Calculated properties

Calculations on the etch step (*Si)SiH3 + HF(g) → *SiH + SiH3F(g) (HF breaking the last Si-Si back bond) on Si(111) with every top Si atom bearing a single H (A = 1.15 nm² per surface cell) with r2SCAN+rVV10 yield a Si-F separation at the saddle point (bond formed in the reaction) of 1.95 Å, a Si-H separation at the saddle point (bond formed in the reaction) of 1.79 Å, a r(F-H) at the TS, bond broken of 1.22 Å, a r‡(Si-Si), bond cleaved in the reaction of 2.59 Å and a lower bound on the imaginary-mode wavenumber of the transition state of 1023 cm⁻¹.

With r2SCAN+rVV10, we obtain for the etch step (*O)3SiF + ClF3(g) → (*O)2SiF2 + *OClF2 (ClF3 breaking the Si-O back bond) on α-cristobalite SiO2(101) with 4.9 F per nm² (1.63 nm² cell) a Si-F distance at the transition state (a bond that the reaction forms) of 1.74 Å, a O-Cl distance at the transition state (a bond that the reaction forms) of 2.17 Å, a scissile F–Cl bond length in the transition structure of 2.08 Å and a scissile Si–O bond length in the transition structure of 1.80 Å.